DFT results

Q: What does r²SCAN on HSE06 geometries give for a Pd atom occupying a Zn lattice site in ZnO (charge +1, spin 3/2, about C3v symmetry, nucleus: Pd with 4 O at 2.03 to 2.06 Å, part of the defect and with the most spin) (remark: transition-metal guests' couplings missed their lab check; the orbital term is left out, and may be large)?
A: The dipolar ¹⁰⁵Pd hyperfine coupling constant T (A∥ = A_iso + 2T) is 1.49 MHz.